Simulation summary

## Ga3AsO6 [R3m]
r2SCAN+rVV10 results
bulk modulus: 127 GPa

## (100)-oriented Sc6Cu2O surface [P21/c]
r2SCAN+rVV10 results
surface energy: 1.78 J/m2

## berndtite (SnS2) [P-3m1], bromine substituting for sulfur (BrS)
the study of a defect in HSE06 (with r2SCAN+rVV10's lattice and size correction) results
Br's donor level below the conduction-band bottom, by HSE06: 0.07 eV
defect's acceptor level by HSE06, above the valence-band top: 2.34 eV
defect's deepest level by HSE06, from the nearer band edge: 0.07 eV

## (110)-oriented chalcopyrite BeSnAs2 surface
r²SCAN results
ionization energy: 5.15 eV